Computed values

rev-vdW-DF2 predicts that the band of the Si-H stretch of SiH bonded to three Si (the lower in wavenumber of 2 such; one mode per cell) at the reacting site after the step Si-H* + SiMe3(NMe2) → Si-SiMe3* + HNMe2 on Si(110) with a full monolayer of H in on-top sites (1.3 nm² cell) (remark: not checked against measurements; the product may have lower forms) has an infrared intensity per cell for polarization perpendicular to the surface of 5.3 km/mol.
PBEsol predicts that the band of the Si-N stretch of NH2 bonded to Si (mixed with the motion of the slab's own bonds; skeletal bend at Si bonded to four N; 9 modes per cell) on β-Si3N4(0001) with surface densities of 6.0 nm⁻² for NH2 and 6.0 nm⁻² for NH (1.5 nm² cell) (remark: not checked against measurements; rough, from few k-points) has an IR intensity per cell summed over both in-plane directions of 400 km/mol.